DFT results

LiLa4AlO8 (Cmmm); DFT-HSE06; highest zone-centre vibrational wavenumber from HSE06, excluding the LO shift: 714 1/cm
MgHf3N4 (R-3m); DFT-r2SCAN; total magnetic moment per atom: 0.00 Bohr magnetons per atom